An O atom (bonded to 2 Ga and 2 Zn; 3.37 Å from the defect) at interstitial H (charge -1; as a hydroxyl; nearest metals Ga at 2.2 Å, In at 2.5 Å, Zn at 2.6 Å, Ga at 2.7 Å and Ga at 2.8 Å) in a-InGaZnO4 (cooling rate 3 K/ps) was studied in DFT-r2SCAN (remark: not checked against measurements; a learned potential made the glass; it may ionize in a larger cell; metals trap two of the electrons, and in HSE06 such forms are almost never as stable as charge +1; includes a lasting rearrangement of the glass; without the cell's charged background, about 0.2 eV higher per unit of positive charge; with the core hole its sign may differ), where its initial-state ΔBE(O 1s) vs. the O mean in the defect-free film equals 0.72 eV and its initial-state oxygen 1s core-electron binding energy minus that of the same atom without the defect equals 0.00 eV.